First-principles data

Calculations on Ba2Zr7O16 (space group R-3) with r2SCAN yield a Zr–O nearest-neighbor distance of 2.05 Å and a Ba–O nearest-neighbor distance of 2.66 Å.
With r²SCAN + spin-orbit coupling, we obtain for electron carriers in wolframite-type ScTaO₄ (space group P2/c, no. 13) a S (900 K, doping 1e+18 cm⁻³) of -861 uV/K, a S (900 K, doping 1e+19 cm⁻³) of -663 uV/K, a S (900 K, doping 1e+20 cm⁻³) of -465 uV/K and a S (900 K, doping 1e+21 cm⁻³) of -266 uV/K.
With r²SCAN + spin-orbit coupling, we obtain for electron carriers in Sr₂CaO₃ (space group Fddd, no. 70) a S (900 K, doping 1e+18 cm⁻³) of -662 uV/K, a S (900 K, doping 1e+19 cm⁻³) of -464 uV/K, a S (900 K, doping 1e+20 cm⁻³) of -270 uV/K and a S (900 K, doping 1e+21 cm⁻³) of -98 uV/K.
With r²SCAN+rVV10, we obtain for Ba2TiSeS3 (space group Immm) (remark: has imaginary modes) a largest imaginary phonon frequency of -110 1/cm.
With r2SCAN, we obtain for Ag₂IrF₆ (space group C2/m, no. 12) (remark: In frozen waves, with the same functional and other k-points, the mode nearest to the one at 582i cm⁻¹ lies at 556i, so that frequency is doubtful) a K of 58 GPa.
Calculations on AgRhF₄ (space group P2₁/c, no. 14) with r²SCAN + spin-orbit coupling (remark: The undoped crystal's own electrons and holes change the coefficient by 10 μV/K or more up to 10¹⁸ per cm³ at 600 K and up to 10¹⁹ at 900 K, and the second set's often at heavier doping and lower temperature too. Those values hang on the gap, and on giving electrons and holes the same relaxation time. r2SCAN usually makes a gap too narrow. HSE06 gives these bands a gap of 2.27 eV) yield an electrical conductivity per relaxation time σ/τ of the undoped material at 600 K of 0.0027 ×10¹⁸ per Ω m s and an electrical conductivity per relaxation time σ/τ of the undoped material at 900 K of 0.068 ×10¹⁸ per Ω m s.
Calculations on wurtzite SiC with r2SCAN yield a largest thickness-shear coupling k² of 0.1 %, a maximum e_31,f of 0.16 C/m2 and a max. energy harvesting FoM of 0.3 GPa.
Calculations on ε-In₂S₃ (at 300 kelvin) with r2SCAN yield a lattice contribution to the thermal conductivity of 3.8 W/m·K, a lattice thermal conductivity κ_pure of isotopically pure material of 3.8 W/m·K, a lattice thermal conductivity of a polycrystal with 100 nm grains of 2.3 W/m·K, a phonon thermal diffusivity of 2.2 mm²/s, a volumetric heat capacity at constant volume of 1.71 MJ/(m³ K) and a heat-capacity-weighted anharmonic linewidth (% of frequency) of 3.0.
Calculations on Ti2Ni2AlSb (space group I-42d) with r²SCAN + spin-orbit coupling (remark: The undoped crystal's own electrons and holes change the coefficient by 10 μV/K or more up to 10¹⁹ per cm³ at 600 K and up to 10²⁰ at 900 K, and the second set's often at heavier doping and lower temperature too. Those values, of which some even have their sign reversed, hang on the gap, and on giving electrons and holes the same relaxation time. HSE06 gives these bands a gap of 0.79 eV) yield a S_undoped(600 K) of -326 uV/K and a S_undoped(900 K) of -269 uV/K.
With r2SCAN, we obtain for dzharkenite (FeSe₂) (at 300 kelvin) a third-order anharmonic force in classically sampled thermal configurations as a percent of the harmonic force of 11, a four-phonon share of heat-carrying phonon scattering in per cent of 4 and a percentage contribution of tunneling to thermal conductivity of 2.
With r2SCAN, we obtain for InAl₂P₃ (space group Cc, no. 9) (at 600 kelvin) a third-order anharmonic force in classically sampled thermal configurations as a percent of the harmonic force of 22, a four-phonon share of heat-carrying phonon scattering in per cent of 11 and a percentage contribution of tunneling to thermal conductivity of 2.
Calculations on Ca3Al2N4 (space group C2/c) with HSE06 yield a clamped-ion dielectric permittivity ε(∞) of 4.79, a refractive index n of 2.19, a double refraction of 0.034, a sub-bandgap reflectance of 0.139 and an electronic polarizability volume of 15.9 Å³ per formula unit.